First-principles data

formula  case  method  Al Bader charge (mean of 2 atoms, 4.0 Å from defect centre) [e]  Q_Al (Bader, single atom at r = 4.3 Å from the defect centre) [e]
AlN  nearest-neighbor Be<sub>Al</sub>–Sc<sub>Al</sub> pair, charge -1  DFT (r2SCAN)  2.40  2.39